DFT results

We ran MACE-MPA-0 (machine-learned potential) on AgCoZr4 (P4/mcc) and found that its elastic constant C44 is 24.04 GPa, its Poisson's ratio (Hill average) is 0.389, its longitudinal speed of sound in a polycrystal is 4.294 km/s, its transverse speed of sound in a polycrystal is 1.828 km/s and its elastic Debye temperature is 226.0 K.
We ran DFT-r2SCAN on $\mathrm{Cl_{Br}}$ (5-fold site) in FeNa$_2$Br$_4$ (No. 65) (6.25% Cl) and found that its net spin moment of the cell is 16 μB and its largest spin moment on one atom is 3.631 μB.
We ran DFT-HSE06 on a (100) film of Ir4Al (about 9 Å thick ({310} on the underlying cubic axes), with Cu for the outermost Ir) and found that its work function is 4.76 eV.
When PtRh$_2$Ir(1 1 0) (No. 123) (9.6 Å film) is calculated with HSEsol+SOC (remark: doubtful: it includes the strain energy of another functional's geometry), the surface energy is 2.97 J/m².
We ran DFT-r2SCAN on InRuLa(10$\bar{1}$0) (No. 189) (12.9 Å film) and found that its work function is 2.63 eV.
We ran HISS on Ru$_2$ZrSiGe (No. 107) and found that its bulk modulus is 210 GPa.
When PtNaCsAs$_2$(1 0 0) (No. 63) (6.8 Å film) is calculated with HISS, the electron affinity is 0.81 eV.
We ran TASK on Ba2MnAs2O8 (P-1) and found that its largest spin moment on one atom is 4.620 μB.